DFT results

tetragonal HfCo2Si2 (I4/mmm) by DFT (r2SCAN) => magnetization M 0.00 Bohr magnetons per atom
cubic TiMo (Pm-3m) by DFT (PBE) => magnetization M 0.00 Bohr magnetons per atom
LaCoH5 (Immm) by DFT (r2SCAN) => magnetization M 0.00 Bohr magnetons per atom
Ni3O2(BO3) (P2/m) by DFT (r2SCAN) (remark: the magnetic order is undecided) => magnetization M 0.11 Bohr magnetons per atom
RbCuHgF6 (Imma) by DFT (r2SCAN) => magnetization M 0.00 Bohr magnetons per atom
cubic Ba2PaPuO6 (Fm-3m) by DFT (r2SCAN) => magnetization M 0.00 Bohr magnetons per atom
hexagonal Rb2Pt3Se4 (P6/mmm) by HSEsol => magnetization M 0.00 Bohr magnetons per atom
thiogallate-type cadmium aluminum selenide by hybrid DFT (HSE06) => magnetization M 0.00 Bohr magnetons per atom
CsNiI3 (P63/mmc) by r²SCAN+rVV10 => magnetization M 0.00 Bohr magnetons per atom
tetragonal NaMn2AsO (P4mm) by DFT (r2SCAN) => magnetization M 0.00 Bohr magnetons per atom
Ca3EuO4 (P4/mmm) by DFT (r2SCAN) => magnetization M 0.88 Bohr magnetons per atom
In2VTe4 (P-3m1) by r²SCAN+rVV10 (remark: the magnetic order is undecided) => magnetization M 0.00 Bohr magnetons per atom
tetragonal gadolinium copper oxide (I4/mmm) by r²SCAN+rVV10 => magnetization M 0.00 Bohr magnetons per atom
FeAu(CN)3 (Cm) by DFT (r2SCAN) => magnetization M 0.25 Bohr magnetons per atom
monoclinic TlLaO3 (P21/m) by DFT (r2SCAN) => magnetization M 0.00 Bohr magnetons per atom
rhombohedral Li10Cu2BN5 (R-3m) by DFT (r2SCAN) => magnetization M 0.00 Bohr magnetons per atom
triclinic Mo7MnC4 (P1) by DFT (r2SCAN) => magnetization M 0.00 Bohr magnetons per atom
rhombohedral CuFe3O6 (R32) by DFT (r2SCAN) => magnetization M 0.00 Bohr magnetons per atom
tetragonal CsRuP (P4/nmm) by DFT (PBE) => magnetization M 0.00 Bohr magnetons per atom
hexagonal Ba2CrRuO6 (P63mc) by DFT (r2SCAN) => magnetization M 0.40 Bohr magnetons per atom
orthorhombic BaZn2Sb2 (Pnma) by DFT (r2SCAN) => magnetization M 0.00 Bohr magnetons per atom
LaNiAs (P-6m2) by DFT (r2SCAN) => magnetization M 0.00 Bohr magnetons per atom
CsAlH2 (Cmcm) by DFT (r2SCAN) => magnetization M 0.00 Bohr magnetons per atom
triclinic Rb2Li2SnO4 (P-1) by hybrid DFT (HSE06) => magnetization M 0.00 Bohr magnetons per atom
BaCu2Se2 (Pnma) by r²SCAN+rVV10 => magnetization M 0.00 Bohr magnetons per atom
rhombohedral CrVMoO7 (R3) by r²SCAN+U => magnetization M 0.00 Bohr magnetons per atom
monoclinic CsCu3S2 (C2/m) by r²SCAN+rVV10 => magnetization M 0.00 Bohr magnetons per atom
KBF4 (R3m) by DFT (PBE) => magnetization M 0.00 Bohr magnetons per atom
tetragonal CsNaSiF6 (P4/nmm) by DFT (r2SCAN) => magnetization M 0.00 Bohr magnetons per atom
Li3WO3F3 (P21/m) by r²SCAN+rVV10 => magnetization M 0.00 Bohr magnetons per atom
orthorhombic Na4CuNiS4 (I222) by DFT (r2SCAN) => magnetization M 0.00 Bohr magnetons per atom
CsHg2 (Imma) by r²SCAN+rVV10 => magnetization M 0.00 Bohr magnetons per atom